Calculated properties

LaNi (Pnma) / DFT-r2SCAN / imaginary part of the interband dielectric function at 0.5 eV: 70 / imaginary part of the interband dielectric function at 0.75 eV: 42 / imaginary part of the interband dielectric function at 1 eV: 32 / imaginary part of the interband dielectric function at 1.25 eV: 31 / imaginary part of the interband dielectric function at 1.5 eV: 31 / imaginary part of the interband dielectric function at 2 eV: 25
Cu6SnSi (Pmm2) / DFT-r2SCAN / imaginary part of the interband dielectric function at 0.5 eV: 79 / imaginary part of the interband dielectric function at 0.75 eV: 34 / imaginary part of the interband dielectric function at 1 eV: 16 / imaginary part of the interband dielectric function at 1.25 eV: 7.9 / imaginary part of the interband dielectric function at 1.5 eV: 5.8 / imaginary part of the interband dielectric function at 2 eV: 13
ZrPdCu4 (F-43m) / DFT-r2SCAN / imaginary part of the interband dielectric function at 3 eV: 12 / imaginary part of the interband dielectric function at 5 eV: 7.6
Y3Sc2Mg (P4/mmm) / DFT-r2SCAN / imaginary part of the interband dielectric function at 3 eV: 9.2 / imaginary part of the interband dielectric function at 5 eV: 5.3
Li2PtSi3 (P6_3/mmc) / DFT-r2SCAN / imaginary part of the interband dielectric function at 3 eV: 21 / imaginary part of the interband dielectric function at 5 eV: 9.3
ZrCuGaGe (P4/nmm) / DFT-r2SCAN / imaginary part of the interband dielectric function at 0.5 eV: 53 / imaginary part of the interband dielectric function at 0.75 eV: 47 / imaginary part of the interband dielectric function at 1 eV: 22 / imaginary part of the interband dielectric function at 1.25 eV: 19 / imaginary part of the interband dielectric function at 1.5 eV: 18 / imaginary part of the interband dielectric function at 2 eV: 13
AgAu3Ga (P2_1/m) / DFT-r2SCAN / imaginary part of the interband dielectric function at 3 eV: 6.9 / imaginary part of the interband dielectric function at 5 eV: 5.0
ScZr3Mo8 (R3m) / DFT-r2SCAN / imaginary part of the interband dielectric function at 3 eV: 22 / imaginary part of the interband dielectric function at 5 eV: 15
Th2Fe17 (R-3m) / DFT-r2SCAN / imaginary part of the interband dielectric function at 3 eV: 18 / imaginary part of the interband dielectric function at 5 eV: 7.3
TiVMo4 (C2/m) / DFT-r2SCAN / imaginary part of the interband dielectric function at 3 eV: 21 / imaginary part of the interband dielectric function at 5 eV: 16
cubic Laves phase EuAl2 / DFT-r2SCAN / imaginary part of the interband dielectric function at 3 eV: 13 / imaginary part of the interband dielectric function at 5 eV: 6.4
La2SbTe (Pmmn) / r²SCAN+rVV10 / imaginary part of the interband dielectric function at 0.5 eV: 2.3 / imaginary part of the interband dielectric function at 0.75 eV: 0.61 / imaginary part of the interband dielectric function at 1 eV: 0.33 / imaginary part of the interband dielectric function at 1.25 eV: 0.43 / imaginary part of the interband dielectric function at 1.5 eV: 1.2 / imaginary part of the interband dielectric function at 2 eV: 5.2
MgRh2Ir (Imm2) / DFT-r2SCAN / imaginary part of the interband dielectric function at 0.5 eV: 78 / imaginary part of the interband dielectric function at 0.75 eV: 70 / imaginary part of the interband dielectric function at 1 eV: 59 / imaginary part of the interband dielectric function at 1.25 eV: 50 / imaginary part of the interband dielectric function at 1.5 eV: 39 / imaginary part of the interband dielectric function at 2 eV: 33
ZrGa2Al3 (C2/c) / DFT-r2SCAN / imaginary part of the interband dielectric function at 3 eV: 28 / imaginary part of the interband dielectric function at 5 eV: 9.4
Mg3PtIn3 (P6_3/mmc) / DFT-r2SCAN / imaginary part of the interband dielectric function at 3 eV: 9.2 / imaginary part of the interband dielectric function at 5 eV: 3.3
ScRhAl (Imma) / DFT-r2SCAN / imaginary part of the interband dielectric function at 3 eV: 13 / imaginary part of the interband dielectric function at 5 eV: 7.1